Simulation summary

Calculations on Sc3LiSb2Te2 (R-3m) with r²SCAN yield a theoretical band gap of 0.0 eV. With r²SCAN, we obtain for Bi2Pd (Pa-3) a theoretical band gap of 0.0 eV. When Bi2Pd (α, C2/m) is measured, the band gap is 0 eV (a metal, no gap). With HSE, we obtain for SbSi3N3 (P63mc) a theoretical band gap of 2.4 eV. Calculations on Al3O3N (R-3m) with HSE yield a theoretical band gap of 5.9 eV.